PW91 predicts that a (11-20)-oriented surface of YSeH (space group #187) (7.6 Å film) has a CBM depth below vacuum of 3.31 eV.
LAK gives the (10-10) surface of wurtzite AlAs (space group P63mc) (13.8 Å film) a CBM depth below vacuum of 3.60 eV. Measurements on AlAs (zincblende, F-43m) find an electron affinity of 3.5 eV (298 K).